First-principles data

When alpha-GeTe (ε_[11-20] = +0.5%, uniaxial) is calculated with GGA-PBEsol, the strain energy E$_s$ is 0.143 meV per atom and the applied uniaxial stress (σ > 0 for tension) is 0.385 GPa.

We ran MACE-MPA-0 (machine-learned potential) on hexagonal hafnium rhodium germanide HfRhGe [P-62m] (ε_[0001] = +2%, uniaxial) and found that its strain energy E$_s$ is 2.799 meV per atom and its applied uniaxial stress (σ > 0 for tension) is 2.753 GPa.

When orthorhombic ordered Hf$_{0.5}$Ti$_{0.5}$O$_2$ [Pmmm] (+1.5% [010] uniaxial strain, lateral dimensions fixed) is calculated with PET-OMat-S (machine-learned potential), the strain energy E$_s$ is 3.377 meV per atom and the applied uniaxial stress (σ > 0 for tension) is 6.026 GPa.

When a two-dimensional crystal of WSeTe (biaxial in-plane strain ε = +2.4%) is calculated with SevenNet-l3i5 (machine-learned potential), the strain energy E$_s$ is 13.98 meV per atom and the average in-plane stress σ$_{2D}$ (+ tensile, − compressive) is 2.633 N/m.

We ran PET-OMat-S (machine-learned potential) on trigonal ordered Hg$_{0.5}$Zn$_{0.5}$S [P3m1] ((11-20) biaxial strain, ε = +2%) and found that its strain energy E$_s$ is 5.586 meV per atom and its average in-plane normal stress (+ tensile, − compressive) is 1.901 GPa.

When orthorhombic CuFeCoAu intermetallic [Pmm2] (+1.6% biaxial strain in (001), no Poisson relaxation) is calculated with EAM (force field), the strain energy E$_s$ is 6.450 meV per atom and the average in-plane normal stress (+ tensile, − compressive) is 4.921 GPa.

When Au3Ag2In2Bi3 [C2/m] (+1.5% shear strain between [100] and [010]) is calculated with PET-OMat-S (machine-learned potential), the strain energy E$_s$ is 0.190 meV per atom and the shear stress component is 0.146 GPa.

When tetragonal magnesium tantalum niobium oxide MgTaNbO$_6$ [P-42$_1$m] (ε_[001] = -2.4%, uniaxial) is calculated with GGA-PBEsol, the strain energy E$_s$ is 6.818 meV per atom and the applied uniaxial stress (σ > 0 for tension) is -8.074 GPa.

When GaAlAs2 [P3m1] (+4.5% biaxial strain in the (0001) plane, other dimensions held) is calculated with PET-OMat-S (machine-learned potential), the strain energy E$_s$ is 42.72 meV per atom and the average in-plane normal stress (+ tensile, − compressive) is 5.773 GPa.

We ran GGA-PBE on a two-dimensional crystal of lead oxide PbO (uniaxial strain ε$_{yy}$ = +1.5%, y in-plane and ⊥ shortest lattice vector) and found that its strain energy E$_s$ is -0.005 meV per atom and its 2D uniaxial stress σ (positive in tension) is -0.004 N/m.

When Cu2ZnSnS4 [I-42m] (+0.5% uniaxial strain along [001]) is calculated with GGA-PBE, the strain energy E$_s$ is 0.072 meV per atom and the applied uniaxial stress (σ > 0 for tension) is 0.249 GPa.

We ran GGA-PBEsol on CuPt-ordered InGaAs2 [R3m] (+1.2% biaxial strain in the (0001) plane) and found that its strain energy E$_s$ is 2.704 meV per atom and its average in-plane normal stress (+ tensile, − compressive) is 1.457 GPa.

We ran GFN1-xTB (tight binding) on body-centered tetragonal Sn [I4/mmm] (+2.4% biaxial strain in (110), no Poisson relaxation) (remark: doubtful: it relaxed to a cell whose proportions differ from the given one's by over 8%) and found that its strain energy E$_s$ is 27.65 meV per atom and its average in-plane normal stress (+ tensile, − compressive) is 8.772 GPa.

When rhombohedral Cd$_2$Zn$_3$S$_3$Se$_2$ [R3m] (+3% [0001] uniaxial strain, lateral dimensions fixed) is calculated with Stillinger-Weber (force field), the strain energy E$_s$ is 7.853 meV per atom and the applied uniaxial stress (σ > 0 for tension) is 3.490 GPa.

When trigonal Sn$_2$GeTe$_3$ [P-3m1] ((0001) biaxial strain, ε = -2%) is calculated with MACE-MPA-0 (machine-learned potential), the strain energy E$_s$ is 4.231 meV per atom and the average in-plane normal stress (+ tensile, − compressive) is -1.119 GPa.

When trigonal ordered Sn$_{0.5}$Ge$_{0.5}$ [P3m1] (+2.4% biaxial strain in (0001), no Poisson relaxation) is calculated with PET-OMat-S (machine-learned potential), the strain energy E$_s$ is 11.03 meV per atom and the average in-plane normal stress (+ tensile, − compressive) is 2.299 GPa.